Simulation summary

1. tetragonal ordered Cs0.5K0.5MgSb0.75As0.25 (I4mm): LDA calculated band gap 0.8 eV
2. orthorhombic InAl2P2As (Imm2): r2SCANh calculated band gap 2.1 eV
3. monoclinic gadolinium disulfide (GdS2) (P2_1/c): r2SCAN calculated band gap 0.5 eV
4. orthorhombic NbCoP (Pnma), (010) surface plane, slab thickness = 5.4 Å: PBEsol calculated band gap 0.0 eV
5. monoclinic potassium nitrite (KNO2) (P2_1/c), (010) surface plane, slab thickness = 9.5 Å: HSE06 calculated band gap 4.3 eV
6. Ag3Zn4Al4 (P-1), (100) surface, 4.7 Å film: HSEsol calculated band gap 0.0 eV
7. orthorhombic Ti2VGe6 (C222), (001) surface plane, slab thickness = 20.0 Å: HSE06 calculated band gap 0.0 eV
8. tetragonal NbRh2Zn (I4/mmm), (100) surface plane, slab thickness = 4.0 Å: MVS calculated band gap 0.0 eV
9. Mo3Al8 (C2/m), (100) surface, 4.5 Å film: HSE06 calculated band gap 0.0 eV
10. MgNbCo2, film, in (110) orientation,, thickness: approx. 9 Å: optB86b-vdW calculated band gap 0.0 eV
11. rhombohedral BaPdAgZn (R3m): LDA calculated band gap 0.0 eV
12. monoclinic ordered Si0.25Ge0.75S (C2): HSE06+D3 calculated band gap 0.9 eV
13. monoclinic ordered Cd0.2Hg0.8Se0.4Te0.6 (Cm): HSE06 calculated band gap 0.0 eV
14. LiCu3ZrTe4 (P-43m): HSE06 calculated band gap 2.1 eV
15. monoclinic Li2H8AsPC2O6 (P2_1): rVV10 calculated band gap 4.5 eV
16. rhombohedral Zr3Nb3Au2 (R32): N12-SX calculated band gap 0.0 eV